DFT results

amorphous SiO2 with 4.1 OH per nm², reaction O-H* + O-SnMe(NMe2)2* → (O)2SnMe(NMe2)* + HNMe2 (later ligand exchange; following O-H* + SnMe(NMe2)3 → O-SnMe(NMe2)2* + HNMe2; the grafted Sn is bonded to one O of the surface), 1.45 nm² cell by transition-state theory on r²SCAN+rVV10 (remark: this method missed its lab check on barriers; a higher saddle may lie on the way; one patch of a glass that a learned potential made; the products lie above the transition state) -> log₁₀[k(100 °C)/s⁻¹] for the barrier-crossing step 7.0, log₁₀[k(200 °C)/s⁻¹] for the barrier-crossing step 8.0, log₁₀[k(300 °C)/s⁻¹] for the barrier-crossing step 8.7, log₁₀[k(400 °C)/s⁻¹] for the barrier-crossing step 9.2
NH₂/NH-terminated β-Si₃N₄(0001) (6.0 and 6.0 nm⁻², respectively), reaction N-Zr(NH2)(NMe2)2* + NH3 → N-Zr(NH2)2(NMe2)* + HNMe2 (co-reactant's ligand exchange; following N-H* + Zr(NMe2)4 → N-Zr(NMe2)3* + HNMe2 and then N-Zr(NMe2)3* + NH3 → N-Zr(NH2)(NMe2)2* + HNMe2; the grafted Zr is bonded to one NH and one NH2 of the surface), 1.50 nm² cell by transition-state theory on rev-vdW-DF2//r²SCAN+rVV10 (remark: r2SCAN+rVV10 missed its lab check on barriers; the products lie above the transition state) -> log10(k/s⁻¹) from the adsorbed state at 300 °C 7.2, log10(k/s⁻¹) from the adsorbed state at 400 °C 8.1